Compound & Symmetry & Case & Method & Interatomic distance d_Be–N from the defect Be, averaged over 4 adjacent N atoms [angstrom] \\
\hline
wurtzite gallium nitride & P6₃mc, no. 186 & Be substitutional on Ga, charge state -1, C_3v symmetry & HSE06 at r2SCAN's lattice & 1.832 \\